We ran r²SCAN+rVV10 on an O vacancy near the interface of amorphous Al2O3 on SnO(001) (2.7 Å into the SnO from interface 1) (remark: one site in one model; one charge is only metastable; includes a wider rearrangement of the stack; the same calculation in HSE06 missed its lab check) and found that its Et − Ev (+1/0), SnO is 0.63 eV.